Within PBE0-D3(BJ)/SMD//B3LYP-D4 with no outer waters, the aqueous equilibrium [Mn(H2O)6]²⁺ + C2H4O7P2⁴⁻ ⇌ [Mn(C2H4O7P2)(H2O)4]²⁻ + 2 H2O (ligand, in any protonation state: 1-hydroxyethane-1,1-diphosphonate) (remark: the same calculation in ωB97M-V/SMD missed its lab check; the method's mean absolute error on like measurements is 8.8 log units) is found to have a log stability constant (log₁₀ K) at 25 °C of 29.2.
the stepwise complex formation reaction [RhCl(H2O)5]²⁺ + Cl⁻ ⇌ [RhCl2(H2O)4]⁺ + H2O in aqueous medium was studied in r2SCAN-D4/SMD//B3LYP-D4 with no outer waters (remark: the same calculation in ωB97M-V/SMD missed its lab check; the method's mean absolute error on like measurements is 8.8 log units), where its log stability constant (log₁₀ K) at 25 °C equals 14.7.
Within r2SCAN-D4/SMD//B3LYP-D4 with 12 explicit outer waters, the reaction [Cd(H2O)7]²⁺ + HO2⁻ ⇌ [Cd(HO2)(H2O)5]⁺ + 2 H2O in aqueous solution (ligand, in any protonation state: peroxide) (remark: the same calculation in ωB97M-V/SMD missed its lab check; the method's mean absolute error on like measurements is 1.9 log units) is found to have a log stability constant (log₁₀ K) at 25 °C of 3.9.
Within r2SCAN-D4/SMD//B3LYP-D4 with 12 explicit outer waters, the reaction [Ru(H2O)6]²⁺ + C5H7O2⁻ ⇌ [Ru(C5H7O2)(H2O)4]⁺ + 2 H2O in aqueous solution (ligand, in any protonation state: acetylacetonate) (remark: the same calculation in ωB97M-V/SMD missed its lab check; the method's mean absolute error on like measurements is 1.9 log units; a structure keeps a stray imaginary mode) is found to have a log stability constant (log₁₀ K) at 25 °C of 17.4.
the aqueous equilibrium [Ce(H2O)9]⁴⁺ + H3SiO4⁻ ⇌ [Ce(H3SiO4)(H2O)7]³⁺ + 2 H2O (ligand, in any protonation state: silicate) was studied in ωB97M-V/SMD//B3LYP-D4 with 12 explicit outer waters (remark: this method missed its lab check; the method's mean absolute error on like measurements is 1.8 log units), where its log stability constant (log₁₀ K) at 25 °C equals 7.9 and its standard free energy of reaction (ΔG°_r, 25 °C) equals -45.1 kJ/mol.
the stepwise complex formation reaction [Ni(H2O)6]²⁺ + Cl⁻ ⇌ [NiCl(H2O)5]⁺ + H2O in aqueous medium was studied in ωB97M-V/SMD//B3LYP-D4 with 12 explicit outer waters (remark: this method missed its lab check; the method's mean absolute error on like measurements is 1.8 log units), where its log stability constant (log₁₀ K) at 25 °C equals 0.4 and its standard free energy of reaction (ΔG°_r, 25 °C) equals -2.0 kJ/mol.
the aqueous binding of HPO4²⁻ to [Cd(H2O)7]²⁺ yielding [Cd(HPO4)(H2O)5] + 2 H2O (ligand, in any protonation state: phosphate) was studied in PBE0-D3(BJ)/SMD//B3LYP-D4 with 12 explicit outer waters (remark: the same calculation in ωB97M-V/SMD missed its lab check; the method's mean absolute error on like measurements is 2.2 log units), where its log stability constant (log₁₀ K) at 25 °C equals 6.3.
the aqueous-phase ligand exchange [In(C2H3O2)(H2O)5]²⁺ + C2H3O2⁻ → [In(C2H3O2)2(H2O)4]⁺ + H2O (ligand, in any protonation state: acetate) was studied in DLPNO-CCSD(T)/CBS//B3LYP-D4 plus ωB97M-V/SMD solvation with no outer waters (remark: the same calculation in ωB97M-V/SMD missed its lab check; the method's mean absolute error on like measurements is 9.5 log units), where its log stability constant (log₁₀ K) at 25 °C equals 10.6.